First-principles data

RPBE//r2SCAN+rVV10 predicts that the reaction GeH3Cl(g) → GeH3* + Cl* (dissociative adsorption) at the two atoms of one dimer (bare Ge and bare Ge) on otherwise H-covered Ge(001)-2×1 (2.56 nm² cell) (remark: r2SCAN+rVV10 missed its lab check on barriers) has a surface reaction barrier from the adsorbed reactant, E_act of 0.23 eV, a transition state energy with respect to the isolated reactants of 0.39 eV, a reverse activation energy of 1.62 eV and an energetic span δE, max(Ej − Ei) with state j after state i of 0.39 eV. HSE06-D3(BJ)//r2SCAN+rVV10 predicts that the etch step (*N)3SiF + Cl(g) → (*N)2SiClF + *N• (Cl• breaking the Si-N back bond, from the Si side) on amorphous Si3N4 with 4.3 × 10¹⁴ F/cm² and 4.3 × 10¹⁴ NH/cm² (reacting Si (initial bonds F 1.58, N 1.73, N 1.77, N 1.80 Å, 1.80 Å bond broken), 1.16 nm² cell area) (remark: this method missed its lab check on barriers; a barrierless path may exist; a lower path may exist; for an etchant aimed at that atom, though a free one may go elsewhere; its edge-sharing tetrahedra may be unusually reactive; one patch of a glass that a learned potential made; one site of one small amorphous model; semilocal DFT tends to lower or remove radicals' barriers; the surface is metastable, as it has a lower form) has an E(TS) − E(adsorbed reactants) of 0.64 eV and a reverse activation energy of 1.45 eV. ωB97M-V//r2SCAN+rVV10 gives the etch step NF3(g) → 2 F (each on 1 Hf) + NF (on 1 O), with the surface's Hf-O parted (NF3 breaking its N-F bond) on amorphous HfO2 at zero adsorbate coverage (1.19 nm² slab cell) (remark: not checked against measurements; one patch of a glass that a learned potential made) a forward activation barrier starting from the adsorbed reactant of 0.33 eV, a TS energy relative to separated reactants of -0.25 eV, a reverse activation energy of 4.79 eV and a highest overall barrier between any state and a later state on the energy profile of 0.33 eV. r2SCAN+rVV10 predicts that the reaction PH2C(CH3)3(g) → PHC(CH3)3* + H* (dissociative adsorption; PHC(CH3)3 goes to the Ga atom and H to the P atom) at two bonded surface atoms (bare Ga and bare P) on clean (110) GaP (A_cell = 1.25 nm²) (remark: this method missed its lab check on barriers) has an E(TS) − E(adsorbed reactants) of 1.33 eV, an ETS relative to the separated reactants of 0.03 eV and a reverse activation energy of 0.96 eV. ωB97M-V//r2SCAN+rVV10 gives the reaction Ga(C2H5)3(g) → Ga(C2H5)2* + C2H5* (dissociative adsorption; Ga(C2H5)2 goes to the P atom and C2H5 to the In atom) at two bonded surface atoms (bare In and bare P) on bare InP(111)A(2×2) slab (in-plane supercell area 1.80 nm²) (remark: r2SCAN+rVV10 missed its lab check on barriers) a surface reaction barrier from the adsorbed reactant, E_act of 0.17 eV, a transition state energy with respect to the isolated reactants of -0.88 eV, a reverse activation energy of 0.70 eV and an energetic span δE, max(Ej − Ei) with state j after state i of 0.17 eV. rev-vdW-DF2//r2SCAN+rVV10 predicts that the ligand transfer F* + SiH2Cl2 → Cl* + SiH2FCl, which hands Cl to a top Ga atom (originally bonded to 3 F and 2 O) on fluorine-passivated β-Ga2O3(010) with 11.6 fluorine atoms per nm² (1.37 nm² slab cell) (remark: r2SCAN+rVV10 missed its lab check on barriers; a lower path may exist; the surface is metastable, as it has a lower form) has a forward activation barrier starting from the adsorbed reactant of 0.07 eV, a TS energy relative to separated reactants of -0.53 eV and a reverse reaction barrier with the products still adsorbed of 0.23 eV. RPBE//r2SCAN+rVV10 gives the reaction O-La(iPrCp)2* + O3 → O-La(iPrCp)(iPrCpO3)* (oxidant's insertion; following O-H* + La(iPrCp)3 → O-La(iPrCp)2* + iPrCpH; the grafted La is bonded to two O and two OH of the surface) on alpha-cristobalite SiO2 (101) surface, single silanol coverage 4.9 /nm² (in-plane supercell area 1.63 nm²) (remark: not checked against measurements; a barrierless path may exist; a higher saddle may lie on the way; an electron probably moves on adsorption; one determinant describes ozone poorly; the reference surface relaxed to a lower form; the surface has already gained unpaired spins) a surface reaction barrier from the adsorbed reactant, E_act of 0.91 eV. rev-vdW-DF2//r2SCAN+rVV10 gives the reaction O-H* + HfCp(NMe2)3 → O-Hf(C5H5)(NMe2)2* + HNMe2 (first ligand exchange) on amorphous InGaZnO4 with a surface OH density of 6.9 nm⁻² (A_cell = 1.16 nm²) (remark: r2SCAN+rVV10 missed its lab check on barriers; a barrierless path may exist; a higher saddle may lie on the way; one patch of a glass that a learned potential made) an E(TS) − E(adsorbed reactants) of 1.18 eV, an ETS relative to the separated reactants of -1.05 eV, an E(TS) − E(adsorbed products) of 0.91 eV and an overall energy barrier including desorption (largest rise from any state to a subsequent one) of 1.18 eV. RPBE//r2SCAN+rVV10 gives the reaction O-H* + Ti(OiPr)4 → O-Ti(OiPr)3* + iPrOH (first ligand exchange) on hydroxylated wurtzite ZnO(0001), with 5.6 bridging OH per nm² (1.08 nm² cell) (remark: r2SCAN+rVV10 missed its lab check on barriers; crowded by its periodic images; the polar slab has an unscreened field) a surface reaction barrier from the adsorbed reactant, E_act of 0.15 eV, a transition state energy with respect to the isolated reactants of 0.97 eV and a reverse activation barrier measured from the adsorbed final state of 0.27 eV. r2SCAN+rVV10 gives the etch step (*Ge)(*Si)(*SiH)Ge(OH) + H2O(g) + H2O(g) → (*Si)(*SiH)Ge(OH)2 + *GeH + H2O(g) (H2O breaking the Ge-Ge back bond, with a second H2O as the proton's relay) on H-terminated Si0.5Ge0.5(100)-(2×1) with one H per dimer atom (reacting Ge with initial Ge–O 1.81 Å, Ge–Si 2.40 and 2.47 Å and Ge–Ge 2.45 Å, 2.45 Å bond cleaved, 1.22 nm² supercell) (remark: this method missed its lab check on barriers; one random arrangement of the alloy) an E(TS) − E(adsorbed reactants) of 2.04 eV, a barrier height relative to the separated reactants of 1.01 eV and an E(TS) − E(adsorbed products) of 1.00 eV. r2SCAN+rVV10 predicts that the reaction SiH2Cl2(g) → SiH2Cl* + Cl* (dissociative adsorption; SiH2Cl goes to the N atom and Cl to the Al atom) at two bonded surface atoms (bare Al and bare N) on clean (10-10) AlN (A_cell = 1.23 nm²) (remark: this method missed its lab check on barriers; no saddle was found; the barrier from the intact adsorbed state is unknown; the path is probably at a poor site) has a ΔE‡ from the start of the reaction path of 0.00 eV. ωB97M-V//r2SCAN+rVV10 predicts that the reaction PH3(g) → PH2* + H* (dissociative adsorption; PH2 goes to the Ga atom and H to the As atom) at two bonded surface atoms (bare Ga and bare As) on clean GaAs(110), strained by +3.0% in its plane (1.44 nm² cell) (remark: r2SCAN+rVV10 missed its lab check on barriers) has a surface reaction barrier from the adsorbed reactant, E_act of 1.58 eV, a transition state energy with respect to the isolated reactants of 0.80 eV and a reverse activation energy of 1.44 eV. HSE06-D3(BJ)//r2SCAN+rVV10 gives the ligand transfer F* + SiCl2(CH3)2 → Cl* + SiFCl(CH3)2, which hands Cl to a top Li atom (originally bonded to 5 F) on LiF (100) surface (1.18 nm² slab cell) (remark: r2SCAN+rVV10 missed its lab check on barriers; a lower path may exist) a forward activation barrier starting from the adsorbed reactant of 0.91 eV, a TS energy relative to separated reactants of 0.28 eV and an energy barrier of the back reaction from an intermediate of 0.32 eV. ωB97M-V//r2SCAN+rVV10 predicts that the ligand transfer F* + BCl3 → Cl* + BFCl2, which hands Cl to a top Al atom (originally bonded to 5 F) on α-AlF3(11-20) (1.39 nm² cell) (remark: r2SCAN+rVV10 missed its lab check on barriers; a lower path may exist) has a forward activation barrier starting from the adsorbed reactant of 0.33 eV, a TS energy relative to separated reactants of -0.96 eV, a reverse reaction barrier with the products still adsorbed of 0.10 eV and an overall barrier including desorption (largest rise from any state to a later one) of 0.92 eV. rev-vdW-DF2//r2SCAN+rVV10 predicts that the reaction Zn(C2H5)2(g) + NH2* → NH(ZnC2H5)* + C2H6(g) (exchange with a surface group; the two bonds swap partners) at a surface Ga atom on (0001) surface of GaN, hydrogen-terminated away from the reaction site (θ(H) = 3/4, H adsorbed on a neighbouring Ga atom, in-plane cell area 1.05 nm²) (remark: not checked against measurements; a barrierless path may exist; a higher saddle may lie on the way; the saddle covers only a later part of the step; the surface rearranged as it relaxed) has an Ea (relative to the path's starting point) of 1.51 eV, a transition state energy with respect to the isolated reactants of -0.55 eV and an overall energy barrier including desorption (largest rise from any state to a later one) of 1.51 eV. PBE0-D3(BJ) on r2SCAN+rVV10 geometries gives the reaction Ge-Ge + NH3 → Ge-NH2 + H-Ge of one molecule with one Ge-Ge bond in GeSe with an amorphous structure (for the bond that gave the lowest TS in the search) (remark: barely checked against measurements; a learned potential made the glass; probably about 0.2 eV too low, to judge by coupled cluster on molecules) an activation energy relative to the molecule's lowest-energy state next to the bond of 1.13 eV.